Calculated properties

vdW-DF-C09 gives chalcopyrite zinc tin antimonide ([110] axis strained uniaxially by -3%) a V/N of 31.5 Å3/atom.
HSE gives Cu2ZnSiTe4 (I-4) a ΔHf of -0.32 eV atom⁻¹.
GGA-PBEsol gives CuGaC4P3N (R3m) (remark: doubtful: it relaxed to a cell whose proportions differ from the given one's by over 8%) a mean high-frequency relative permittivity of 3.926, a direction-averaged n(0) of 1.981 and a signed birefringence (nε − nω) of -0.241.
PET-MAD-S 1.6 (machine-learned potential) gives intermetallic IrIn6 (P4/mmm) (+3% biaxial strain in (110), no Poisson relaxation) an energy relative to the unstrained structure of 14.77 meV per atom and a mean in-plane stress σ∥ (positive = tensile) of 2.988 GPa.
PET-MAD-S 1.6 (machine-learned potential) predicts that magnesium lead sulfide (Mg3Pb4S7) (R-3m) has a V/N of 22.7 Å3/atom.
SCAN gives ordered Ga0.5Al0.5N (R3m) (+2% (0001) biaxial strain) a calculated minimum direct band gap of 2.948 eV.
HSE predicts that CaAg2SiSTe3 (Cm) has an average Ca-site bond length (7 nearest neighbors) of 3.434 angstrom.
B1WC gives GdScO3 (Pnma) (+3% uniaxial strain along [100]) a calculated electronic band gap of 5.60 eV.
GGA-PBEsol predicts that Al2NP (P-4m2) has a ρλ along the c-axis of 140.6 10⁻¹⁶ Ω m², a Voigt-Reuss-Hill Poisson ratio ν_VRH of 0.296, an estimated Vickers hardness (empirical correlation) of 8.850 GPa, a longitudinal sound velocity vl (polycrystalline) of 8.528 km/s, a S-wave velocity of the polycrystalline material of 4.589 km/s and a Debye characteristic temperature from elastic data of 621.8 K.
TASK predicts that Cd4Zn4S7Se (P3m1) (on the lattice of Mg4Zn4S7Se) has a calculated minimum direct band gap of 2.430 eV.
r²SCAN gives intermetallic Rh2PdZn3 (P4/mmm) (+1% (100) biaxial strain) a calculated electronic band gap of 0.00 eV.
HSE gives Mg3Zr2 (R-3m) (remark: without LO-TO splitting) an ω_max(Γ) of 245 cm-1.